{"compound": "cubic barium difluoride", "space_group": "Fm-3m, no. 225", "system": "neutral Li in an interstitial position (Li_i), 24-atom supercell", "method": "HSE06@PBE", "theoretical widest band gap in the vicinity of the Fermi level [eV]": 7.535, "theoretical E_LUMO − E_HOMO [eV]": 0.930, "net magnetic moment of the simulation cell (spin only) [μ_B]": 1, "largest atomic spin magnetic moment [μ_B]": 0.032, "measured": "undoped BaF2 (Fm-3m): band gap 10.5 eV"}